| crystal | space group | experimental value | method | remark | zone-centre longitudinal optic mode frequency [cm⁻¹] |
|---|---|---|---|---|---|
| ZnAl2O4 spinel | Fd-3m | - | PBE+D3 | the highest of several | 803 |
| double perovskite cesium sodium iron chloride | #225 | - | revPBE | the highest of several | 246 |
| spinel cadmium chromite | #227 | - | r2SCAN+U | the highest of several; with HSE06's ε∞ | 689 |
| Ba2CuTeO6 | C2/m | - | DFT (PBEsol) | the highest of several in any direction | 656 |
| orthorhombic neodymium gallate | - | - | B3LYP | the highest of several in any direction | 620 |
| Cr2O3 (chromium(III) oxide) | #167 | - | DFT (PBEsol) | the highest of several in any direction | 667 |
| chalcopyrite copper indium sulfide | #122 | - | DFT (r2SCAN) | the highest of several in any direction | 339 |
| molybdite (molybdenum(VI) oxide) | - | - | r2SCAN0 | the highest of several in any direction | 1127 |
| CdSiP2 (cadmium silicon phosphide) | #122 | - | HSE06+D3 | the highest of several in any direction | 539 |
| delafossite copper gallium oxide | #166 | - | HSE06+D3 | the highest of several in any direction | 787 |
| corundum-type Mg4Ta2O9 | - | - | r2SCAN+D4 | the highest of several in any direction | 813 |
| geikielite (magnesium titanate) | - | - | DFT-LDA | the highest of several in any direction | 812 |
| BaMnO3 (barium manganite) | #186 | - | r2SCAN+rVV10 | the highest of several in any direction; with HSE06's ε∞ | 701 |
| ZnMn2O4 (zinc manganite) | #141 | - | hybrid DFT (HSE06) | the highest of several in any direction | 741 |
| HoPO4 | I41/amd | - | r2SCAN+D3 | the highest of several in any direction | 1195 |
| 2H-tungsten diselenide | - | - | r2SCAN+rVV10 | the highest of several in any direction | 311 |
| Ca12Al14O33 (C12A7) | #82 | - | HSEsol | the highest of several in any direction | 948 |
| CdCl2 (cadmium chloride) | #166 | - | PBE0 | the highest of several in any direction | 231 |
| monoclinic gallium telluride | - | - | r2SCAN+D3 | the highest of several in any direction | 278 |
| rutile zinc fluoride | #136 | - | DFT (PBE) | the highest of several in any direction | 464 |
| monteponite (cadmium oxide) | - | zone-centre LO phonon 527 cm⁻¹ (cubic) | vdW-DF-cx | the same as its TO mode, since it is a metal in this method | 260 |
| 2H-SnS2 | P-3m1 | - | r2SCAN+rVV10 | the highest of several in any direction | 359 |
| ilmenite nickel(II) titanate | #148 | - | PBEsol+U, on the crystal relaxed again in that | the highest of several in any direction | 760 |
| NaCl-type ytterbium telluride | - | zone-centre LO phonon 145 cm⁻¹ (IR) | LAK | the same as its TO mode, since it is a metal in this method | 107 |